Computed values

- amorphous Zr2Al2O7, reaction Al-O + HCl → Al-Cl + H-O of one molecule with one Al-O bond, at one 1.85 Å bond picked for a low transition state, with the attacked Al bonded to 5 O, and the leaving O to 1 Al and 3 Zr at angles of 91°, 101° and 110° to the bond, in the product: r2SCAN+rVV10 (remark: a learned potential made the glass; other bonds change too; the molecule falls apart with no barrier; the attacked bond doesn't fully break) Bader charge of the attacked Al 2.51 e, Bader charge of the leaving O -1.43 e, Bader charge of the molecule's Cl -0.80 e, Bader charge of the transferred H 0.63 e
- 2H-WSe$_{2}$:Cl (P63/mmc, 6.25% Se-site substitution, [Cl] = 2.0×10²¹ cm⁻³), layered bulk, neutral dopants in a periodic supercell, undoped r2SCAN+rVV10 lattice parameters, without SOC: HSE06 on r2SCAN+rVV10 geometries (remark: not checked against measurements) shift on doping of the fourth-lowest level into which the conduction band edge splits 0.159 eV, spectral weight of the fourth-lowest level into which the conduction band edge splits 11 %
- Cu(dmap) adsorbed on Al/Cu-terminated θ-CuAl2(101), dmap: 1-dimethylamino-2-propoxide: RPBE//rev-vdW-DF2 (remark: the same calculation in rev-vdW-DF2 missed its lab check) formation energy (against Cu(s), CH4(g), H2O(g), NH3(g) and H2(g)) 4.81 eV
- alpha-Al$_{2}$O$_{3}$ (R$\bar{3}$c, rhombohedral), Mg–Mg complex (Mg$_\text{Al}$–Mg$_\text{Al}$), defect charge 0, spin quantum number 1, point symmetry close to -1 (C$_{i}$): r2SCAN on HSE06 geometries net spin on all the Al atoms -0.03 electrons, net spin on all the Mg atoms 0.00 electrons, net spin on all the O atoms 2.02 electrons
- amorphous In-Ga-Zn oxide (In:Ga:Zn = 2:1:3), O atom (neighbours Ga at 1.83 Å (which has 4 O), Zn at 1.91 Å (4 O), In at 2.08 Å (5 O)), defect-free, quenched sample 3, 1 eV broadening, energy scale calibrated to ZnO's measured peak: r2SCAN with a full core hole (remark: such values missed their lab check; a learned potential made the glass) onset of the O K-edge absorption (where the cross-section reaches 0.25 Mb) 532.06 eV, centroid of the O K-edge absorption (over 528 to 548 eV) 538.60 eV, peak energy of the O K-edge absorption (1st of 3 peaks) 535.4 eV, peak energy of the O K-edge absorption (2nd of 3 peaks) 538.3 eV, peak energy of the O K-edge absorption (3rd of 3 peaks) 542.6 eV
- ordered Hf$_{0.5}$Zr$_{0.5}$O$_{2}$ (Pc, monoclinic), interstitial N atom (N$_\text{i}$), N↑ − N↓ equivalent to 0 μB at q = +5 and 1 μB at q = +4, higher-lying local minimum at q = +5: DD-r2SCAN (remark: one charge is never the lowest (negative U); an unsure charge correction; a lower structure may be missing) mass-weighted displacement ΔQ between the charge states (+5/+4) 3.31 amu^½ Å, largest displacement of an atom between the charge states (+5/+4) 0.35 Å
- LaAlO$_{3}$ in non-crystalline form, one Kr atom, lowest-energy site in one cell, centered 1.92 Å from the nearest atom of the pristine glass, shortest contact Kr–O 2.87 Å: r2SCAN on r2SCAN+rVV10 geometries (remark: not checked against measurements; a learned potential made the glass; bonds of the glass change) solution energy (from the free gas, negative if bound) 1.40 eV
- RuCp2 adsorbed on bare tetragonal SrTiO3(001), SrO-ended, intact molecule, surface coverage 0.83 nm^-2: ωB97M-V//r2SCAN+rVV10 (remark: not checked against measurements; the real surface's reconstruction is left out) adsorption energy (negative if bound) -1.03 eV